First-principles data

Q: What does PBEsol+D3(BJ) give for rhombohedral Sb2Se2Te (space group R3m) (ε_[0001] = +1%, uniaxial)?
A: The strain energy is 0.418 meV/atom and the applied uniaxial stress (σ > 0 for tension) is 0.506 GPa.